Calculated properties

| Formula | Symmetry | System | experimental value | Functional | Remark | Result |
|---|---|---|---|---|---|---|
| SnGe2Se3 | Cm | +4.5% shear strain between [001] and [010] | - | HSEsol | - | calculated E$_{g}$^dir 0.391 eV |
| wurtzite BAs | P63mc | - | BAs (zincblende, F-43m): band gap = 1.82 eV | PBE0@PBE | - | calculated E$_{g}$ 2.4 eV |
| orthorhombic ditantalum pentoxide (Ta$_{2}$O$_{5}$) | Cmmm, No. 65 | starting from the P2/m structure | - | DFT-PBEsol | without LO-TO splitting | highest Γ-point phonon frequency 855 cm^-1 |
| trigonal Ga$_{5}$AlAs$_{6}$ | P3m1, No. 156 | -1.2% biaxial strain parallel to (0001) | - | PW91 | - | hole eff. mass (directional harmonic avg.) 0.117 m_e |